Computed values

HISS+SOC run on marcasite-type platinum dibismuthide, (0 1 0)-oriented surface, 10.2 Å film (remark: doubtful: it includes the strain energy of another functional's geometry) finished: surface energy σ = 0.6 J/m2
r²SCAN run on Sr2SnS3 in C2/c, (1 0 0)-oriented surface, 12.6 Å film (remark: doubtful: it includes the strain energy of another functional's geometry) finished: surface energy σ = 0.8 J/m2
BEEF-vdW run on diindium sulfide in P31m, (10-10)-oriented surface, 5.7 Å film (remark: doubtful: it includes the strain energy of another functional's geometry) finished: surface energy σ = 0.2 J/m2
PET-OMat-S (machine-learned potential) run on Ga2PSb in I-42d, (110) surface, 8.2 Å film finished: surface energy σ = 0.5 J/m2
GGA-PBEsol run on NiCu5 in P-3m1, (11-20)-oriented surface, 3.8 Å film finished: surface energy σ = 2.1 J/m2
r²SCAN run on CuZn3Ga in Cmcm, (0 1 0)-oriented surface, 11.5 Å film finished: surface energy σ = 1.0 J/m2
SevenNet-0 (machine-learned potential) run on CdSiN2 in Pna21, (0 1 0)-oriented surface, 6.7 Å film finished: surface energy σ = 1.5 J/m2
r²SCAN run on Ba3IrO6 in C2/m, (0 1 0)-oriented surface, 6.0 Å film (remark: not the ground state) finished: surface energy σ = 0.7 J/m2